First-principles data

compound & system & theory & remark & result \\
\hline
amorphous Si-O-C network in which 9% of the atoms are C and none are H (model stoichiometry Si$_{42}$C$_{10}$O$_{64}$) & reaction Si-C + HF → Si-F + H-C of one molecule with one Si-C bond, at one 1.89 Å bond picked as typical, with the attacked Si bonded to 3 O and 1 C, and the leaving C to 4 Si at angles of 107°, 114° and 117° to the bond & PBE0-D3(BJ) on r2SCAN+rVV10 geometries & the glass is a bond-switching model & calculated electronic gap of the cell at k = 0 before the gas molecule enters 7.16 eV; calculated Γ–Γ gap of the periodic cell at the reactant-complex geometry 7.17 eV; calculated electronic gap of the cell at k = 0 in the transition state (TS) 7.14 eV; calculated E$_g$ (supercell, Γ, product state) 7.26 eV \\
a free-standing (101) film of 12 cation layers cut from polar orthorhombic (Pca21) HfO2 & polar axis c, 1×2 cell, with 1 × (O²⁻ added on the positive face and O²⁻ taken off on the negative face) per 73 Å² cell & one-shot HSE06 on r2SCAN+rVV10 orbitals and geometries & not checked against measurements; the k-mesh can miss a band edge & ionisation potential at the positive polar surface 7.57 eV; ionization potential (IP) of the negative polar face 6.75 eV; electron affinity of the positive polar surface 2.47 eV; E$_{vac}$ − E$_{CBM}$ at the negative polar face 1.64 eV; calculated band gap E$_g$ (counting any surface states) 5.10 eV \\
low-density a-InGaZnO$_4$ model with ρ = 4.75 g·cm⁻³ & Zn atom (bonded to 4 O at 1.93 to 1.99 Å), defect-free, quenched sample 4 & r²SCAN & such values missed their lab check; a learned potential made the glass & ⁶⁷Zn NMR quadrupolar coupling parameter C_Q -12.5 MHz; quadrupolar asymmetry parameter η$_Q$ 0.42 \\
the aqueous cleavage of the Si-Si bond of SiH2(SiH3)-SiH3 (a cluster model of silicon) by HF with acetic acid & 3 further explicit waters, etchant at 1 mol/L, its parts already together, associative path & LC-ωPBE-D3(BJ)/SMD//B3LYP-D4 & this method missed its lab check & Gibbs energy of activation at 25 °C taken as the largest increase from the reactants or any preceding minimum 113.3 kJ/mol; log10 of the Eyring rate constant per bond (s⁻¹) at 25 °C and 1 M preassociated etchant -7.1 \\
hydroxylated wurtzite ZnO(0001), with 5.6 bridging OH per nm² & surface O atom (bonded to H and 2 Zn; donating an H bond to O; 0.1 Å above the adsorbate-free surface's top heavy atom) beside intact adsorbed MeOH, coverage 0.92 per nm² & r2SCAN ΔSCF on r2SCAN+rVV10 geometries & the slab has an unscreened polarization field; a bond of the surface opens & final-state component of the O 1s CLS (referenced to the substrate line) 0.93 eV \\
a-SiO$_2$ with 4.1 F/nm² & reaction Si* + F* + Ga(NMe2)3(g) → Si(NMe2)* + GaF(NMe2)2(g) at a top Si atom (originally bonded to 3 O and 1 F), 1.45 nm² cell & ωB97M-V//r2SCAN+rVV10 & not checked against measurements; a state may be metastable; one patch of a glass that a learned potential made & ΔE of ligand uptake -0.03 eV \\
LaCl$_3$(10$\bar{1}$0) & reaction La* + 3 Cl* + 3 H2(g) → La vacancy + LaH3(g) + 3 HCl(g) at a top La atom (originally bonded to 8 Cl), 1.96 nm² cell & HSE06-D3(BJ)//r2SCAN+rVV10 & r2SCAN+rVV10 missed its lab check on which materials etch & overall reaction energy per removed atom 12.28 eV \\
TiN(111) with 1 ML O on the next N sites, H on 1/3 of the O, and adsorbed XeF$_2$ & coverage 1.08 per nm², reacted: split into Xe (unbound) and 2 × F (on Ti), 2 Xe-F bonds opened & rev-vdW-DF2 & not checked against measurements; an idealized termination & reaction energy for chemisorption from the gas, with reaction at the surface (negative = exothermic) -6.16 eV \\